With mBJ+SOC, we obtain for monoclinic Sn2K2Se5 (space group C2/c) a directional harmonic mean hole mass ⟨1/mh*⟩⁻¹ of 1.207 m0. With PBEsol, we obtain for hexagonal SnGe3 (space group P63mc) ((0001) in-plane biaxial strain of -0.5%) a length of lattice vector a of 4.146 Å, a unit-cell edge length c of 13.71 Å, a volumetric mass density of 5.478 g/cm^3, a nearest-neighbor distance averaged over all atoms of 2.510 Å, a shortest Sn nearest-neighbour distance of 2.588 Å and a first-shell Sn bond distance (max.) of 2.638 Å.